First-principles data

The P interstitial in Al₂SbAs (P-4m2, no. 115) was studied in the study of a defect in DD-RSH-CAM (on r²SCAN+rVV10's structures), where its defect's donor level by DD-RSH-CAM, below the conduction-band bottom equals 1.13 eV, its defect's acceptor level by DD-RSH-CAM, above the valence-band top equals 0.90 eV and its defect's deepest level by DD-RSH-CAM, from the nearer band edge equals 0.51 eV.
The Bi self-interstitial in stibnite-type BiSbSe₃ was studied in a hydrogen-like model (on r²SCAN+rVV10's band mass) (remark: a hydrogen-like estimate), where its defect's donor level by DD-RSH-CAM, below the conduction-band bottom equals 0.00 eV.
The Be interstitial in CuAu-ordered Ga₂AsP (P-4m2, no. 115) was studied in the study of a defect in DD-RSH-CAM (with r²SCAN's lattice and size correction), where its defect's donor level by DD-RSH-CAM, below the conduction-band bottom equals 0.19 eV and its defect's deepest level by DD-RSH-CAM, from the nearer band edge equals 0.58 eV.
Interstitial Cu in monoclinic As2Se3 (P21/c) was studied in the study of a defect in DD-RSH-CAM (with r²SCAN+rVV10's lattice and size correction), where its defect's donor level by DD-RSH-CAM, below the conduction-band bottom equals 0.36 eV, its defect's acceptor level by DD-RSH-CAM, above the valence-band top equals 1.89 eV and its defect's deepest level by DD-RSH-CAM, from the nearer band edge equals 0.36 eV.